Simulation summary

a polar orthorhombic Hf0.5Zr0.5O2(111) thin film (space group Pca2_1) with platinum (111) top and bottom electrodes shorted together (6 cation planes thick, ordered alloy, fcc Pt strained to fit the film, abrupt single-domain model, polarization counted from cubic fluorite, with Si in place of all the outermost cations at its top interface, polarized toward the top interface) was studied in PBEsol on r2SCAN+rVV10 geometries (remark: the same calculation in HSE06 missed its lab check; an electrode reconstructed; rough, as the potential in the film isn't linear), where its electron Schottky barrier height with polarization pointing away from the interface equals 1.94 eV, its electron barrier height for polarization directed toward the interface equals 1.54 eV, its Φp (P pointing away from the interface) equals 2.02 eV and its hole Schottky barrier height with polarization pointing toward the interface equals 2.42 eV.